Computed values

We ran rev-vdW-DF2 on H abstraction from adsorbed SiH$_3$OC(CH$_3$)(CHC(CH$_3$)(O)), giving SiH$_2$OC(CH$_3$)(CHC(CH$_3$)(O))* + H*, on Mo(110) (remark: this method missed its lab check; a lower, chelated state may have been missed; it probably has a faster way to split) and found that its reaction barrier measured from the adsorbed reactant is 0.05 eV.
When the reaction Ru(EtCp)(dmpd)* → Ru(dmpd)* + (EtCp)* on Ru(0001) precovered with 5.0 H per nm² (1.59 nm² cell, dmpd: 2,4-dimethylpentadienyl) is calculated with optB88-vdW//rev-vdW-DF2 (remark: the same calculation in rev-vdW-DF2 missed its lab check on clean surfaces' barriers; the search may have missed a lower arrangement of the layer; DFT didn't follow the whole path; the saddle is mainly another motion than the bond's breaking), the reaction barrier measured from the adsorbed reactant is 1.14 eV.
We ran RPBE//rev-vdW-DF2 on the reaction CH2C(C)OH* → CHC(C)OH* + H* on Rh(211) and found that its reaction barrier measured from the adsorbed reactant is 0.30 eV.